Computed values

the reaction SiHCl3* → SiCl3* + H* on Si-terminated NbSi2(10-12) precovered with 3.9 N(CH3)2 per nm², 1.53 nm² cell
functional: r2SCAN+rVV10//rev-vdW-DF2
remark: the same calculation in rev-vdW-DF2 missed its lab check on clean surfaces' barriers; the surface itself rearranges; the barrier may be too low, as DFT didn't follow the whole path
activation barrier relative to the adsorbed reactant: 1.05 eV
transition-state energy relative to the gas-phase reactant: 0.62 eV

GaAl7N8 (Cm), Mn on Al's site, an ordered alloy, on the 4b site with 4 N neighbours at a mean 1.89 Å
functional: DD-RSH-CAM
nearest-neighbour Mn–N distance, charge state +2: 1.86 Å
Δr(Mn) from the lattice site, q = +2: 0.02 Å
nearest-neighbour Mn–N distance, charge state +1: 1.91 Å
Δr(Mn) from the lattice site, q = +1: 0.05 Å
nearest-neighbour Mn–N distance, charge state 0: 1.92 Å
Δr(Mn) from the lattice site, q = 0: 0.02 Å

monoclinic HfO2 (P21/c), Sc on Hf's site next to a vacancy of O, charge -1, on the O site with 4 Hf at 2.14 to 2.25 Å, atom: Hf with 6 O at 2.05 to 2.21 Å, 2.1 Å from the defect
functional: PBEsol ΔSCF on r2SCAN geometries
remark: such values missed their lab check, which had only other elements; the frozen core may make Hf's shifts 10 to 20% too large
Hf 4f core-level binding energy shift from the defect-free crystal: -0.83 eV

the reaction Ru(CH2CHCH2)2(cod)* + H* → Ru(CH2CHCH2)(cod)* + CH3CHCH2* on Ru(0001) precovered with 10.1 H per nm², 1.59 nm² cell, cod: 1,5-cyclooctadiene
functional: harmonic transition-state theory on optB88-vdW//rev-vdW-DF2
remark: the same calculation in rev-vdW-DF2 missed its lab check on clean surfaces' barriers; the search may have missed a lower arrangement of the layer; only an estimate, as no saddle converged; may be too fast, as any rise to the separated fragments isn't counted
log10 of the forward rate constant in s⁻¹ at 200 °C, per site at unit coverages: 1.2
log10 of the forward rate constant in s⁻¹ at 300 °C, per site at unit coverages: 3.5
log10 of the forward rate constant in s⁻¹ at 400 °C, per site at unit coverages: 5.1